| Crystal | Symmetry | Case | Functional | Remark | Result |
|---|---|---|---|---|---|
| rhombohedral BaTiO3 | R3m, rhombohedral | P(Ti) | r²SCAN | this charge state isn't settled | distance from the P atom to its nearest neighbour, O (charge 0) 1.54 Å; displacement of the P atom from the lattice site (charge 0) 0.51 Å |
| rutile GeO2 | - | P(O) | r²SCAN | - | distance from the P atom to its nearest neighbour, O (charge +7) 1.51 Å; displacement of the P atom from the lattice site (charge +7) 1.65 Å |